compound; symmetry; case; theory; remark; result
interstitially incorporated Al in amorphous Ru72B28; -; optimized from starting points in the largest free-volume pockets, avg. over sites; PBEsol on r2SCAN geometries; "not checked against measurements; a learned potential made the glass"; heat of solution relative to bulk Al -0.28 eV
diamond cubic elemental silicon; -; interstitial chromium atom; DFT-r2SCAN; -; "Cr–Si nearest-neighbour bond length for charge +1 2.45 Å; Cr–Si nearest-neighbour bond length for charge 0 2.41 Å"
surface decomposition of CH3CH2CH2* to CH3CHCH2* + H* on the Al termination of θ-CuAl2(001); -; -; r2SCAN+rVV10//rev-vdW-DF2; not checked against measurements; reaction energy at infinite separation of the adsorbed species 0.11 eV
the gas-phase dissociative ionization e⁻ + HfCl3(NMe2) → HfCl2(NMe2) + Cl⁺ + 2 e⁻; -; -; r2SCAN-D4//ωB97X-D3(BJ); not checked against measurements; 0 K thermochemical threshold energy 18.31 eV
thiophene adsorbed on bare Ru(0001); -; coverage 0.99 per nm², reacted: its S on 2 Ru, 1 of its C on 3 Ru, 3 of its C on 1 Ru, 1 of its H on 1 Ru, rearranged, and in the adsorbate 1 S-C bond opened; vdW-DF2; "the same calculation in r2SCAN+rVV10 missed its lab check; other products may be lower"; energy of reactive adsorption from the gas phase, negative for exothermic adsorption -2.07 eV
near-interfacial regular Si-O bond in model 2 of the amorphous SiO2/InGaZnO4 stack, both layers being amorphous; -; 2.1 Å into the amorphous SiO2 from interface 1, total charge 0, reaction: Si-O + a free H atom → Si• + H-O; LC-ωPBE; "one path at one site in one model; an end point may not be fully relaxed; a higher saddle may be missing; more than one step, with one saddle converged; the path dips below its end; not checked against measurements"; E_a,rev 0.57 eV
the reaction Ti(N(CH3)2)2* → Ti(N(CH3)2)* + N(CH3)2* on Si-terminated C54-TiSi2(111); -; -; r2SCAN+rVV10//rev-vdW-DF2; the same calculation in rev-vdW-DF2 missed its lab check; E_a from the adsorbed reactant 0.23 eV
BN; F-43m; Na migration by the interstitial mechanism, path: the lowest for long-range travel, charge +1; DFT-PBEsol; not checked against measurements; "migration barrier 1.83 eV; migration volume (positive if pressure raises the barrier) 3.2 Å³; strain derivative of the migration barrier for biaxial strain in the (001) plane (tensile positive) -118 meV/%; min. dE_m/dε over orientations (uniaxial stress ∥ [110], tensile ε > 0) -197 meV/%; (∂E_m/∂ε)_max over orientations, uniaxial stress along [110], tension positive 78 meV/%"
reaction WO2H⁺(g) → W(O)H⁺(g) + O(g); -; -; ωB97M-V//ωB97X-D3(BJ); not checked against measurements; fragmentation energy at 0 K 6.06 eV
gas-phase dissociative ionization e⁻ + i-C3F7I → i-C3F7⁺ + I + 2 e⁻; -; parent molecule: heptafluoro-2-iodopropane; PBE0-D3(BJ)//ωB97X-D3(BJ); -; 0 K thermochemical threshold energy 12.06 eV
a-InZnO (In:Zn = 1:3); -; "H atom (neighbours Zn at 1.69 Å (which has 3 O), Zn at 1.70 Å (3 O), In at 2.44 Å (5 O); nearest O at 2.94 and 3.05 Å) at an O vacancy holding two H (charge +2; as one H on metal and a hydroxyl; the missing O was bonded to 1 In and 3 Zn; nearest metals Zn at 1.9 Å, Zn at 1.9 Å, In at 2.4 Å, Zn at 2.5 Å and Zn at 3.0 Å)"; LAK on r2SCAN geometries; "such values missed their lab check, which had only other elements; a learned potential made the glass; the sign means little, as η is near 1"; "nuclear quadrupole coupling constant C_Q of ²H -0.044 MHz; η_Q 0.95"
InGaZnO4 quenched into the amorphous state at 270 K ps⁻¹; -; O atom (bonded to 2 In and 1 Ga at 1.84 to 2.08 Å), defect-free, melt-quenched sample 7; LAK on r2SCAN geometries; "such values missed their lab check; a learned potential made the glass"; NQCC C_Q for ¹⁷O 5.01 MHz
monoanion [MoO2(C2O4)(OH)(H2O)]⁻ in water solution; -; "distorted octahedral, singlet, ligand bound by 2 carboxyl O; ligand, in any protonation state: oxalate"; ωB97M-V/SMD//B3LYP-D4 with no outer waters; -; "IAO charge on Mo 1.88 e; intrinsic atomic orbital charge on the oxalate ligand -1.38 e; mean intrinsic atomic orbital (IAO) charge per oxo group -0.61 e; q_IAO(H2O ligand) 0.10 e; IAO charge on the hydroxide ligand -0.39 e; charge of the most positive hydrogen atom in the intrinsic atomic orbital basis 0.429 e"
β-Si3N4; P63/m; vacancy of N, on the N site with 3 Si neighbours at a mean 1.74 Å, net spin 1 μB at charge -2 and 0 μB at charge -3; DFT-HSE06; such barriers missed their lab check, and real ones can be far lower; "ΔE_b for electron capture, q = -2 (classical, from potential energy curves along the configuration coordinate) 0.09 eV; non-radiative electron-capture barrier by Marcus theory, starting from charge state -2 0.09 eV"
amorphous phase of In-Ga-Zn-O with 4:1:1 cation stoichiometry; -; "In atom (bonded to 5 O; 3.82 Å from the defect) at an O vacancy (charge 0; the missing O was bonded to 4 In; nearest metals In at 1.7 Å, In at 1.9 Å, In at 2.4 Å, In at 2.7 Å and In at 3.5 Å)"; DFT-r2SCAN; "not checked against measurements; a learned potential made the glass; with the core hole its sign may differ"; "In 1s binding energy shift in the initial-state approximation, relative to the In mean in the pristine film -0.01 eV; initial-state In 1s core-level binding energy shift relative to the same atom in the defect-free structure 0.01 eV"
the intermediate in the aqueous cleavage of the In-N bond of [In(OH)3-NH2]⁻ (a cluster model of InN in an alkali) by HCl; -; "3 further explicit waters, etchant at 1 mol/L, its parts already together, a path on which the metal first binds the new group; at this point: with the bond whole and a new group other than water on the metal"; ωB97M-V/SMD//B3LYP-D4; -; "In-N WBO (bond to leaving group) 0.31; intrinsic atomic orbital partial charge on the central indium atom 1.44 e; net atomic charge of the leaving N from IAO population analysis -0.81 e; bond order (Wiberg) of the new In–Cl linkage 0.58"